- amorphous InGaZnO_x (In/Ga/Zn molar ratio 1/3/6), Zn atom (bonded to 3 O and 1 H; to 4 O without the defect; 2.03 Å from the defect) at an O vacancy holding one H (charge +1; as H on metal; the missing O was bonded to 1 Ga and 3 Zn; nearest metals Ga at 1.8 Å, Zn at 2.0 Å, Zn at 2.3 Å, Zn at 2.8 Å and Ga at 3.4 Å): HSE06 on r²SCAN geometries (remark: such values missed their lab check; a learned potential made the glass) ⁶⁷Zn C_Q 37.8 MHz
- a-Ga-Zn-O (cation ratio Ga:Zn = 1:5), Zn atom (bonded to 4 O; 2.40 Å from the defect) at interstitial H (charge +1; as a hydroxyl; nearest metals Zn at 2.4 Å, Ga at 2.5 Å, Zn at 2.6 Å, Ga at 2.6 Å and Zn at 2.8 Å): DFT (r2SCAN) (remark: such values missed their lab check; a learned potential made the glass) ⁶⁷Zn C_Q 19.7 MHz, quadrupolar asymmetry 0.60